Computed values

* Er3Sb2Se in Immm: r²SCAN (remark: 4f moments left out) net magnetization 0.00 μB per atom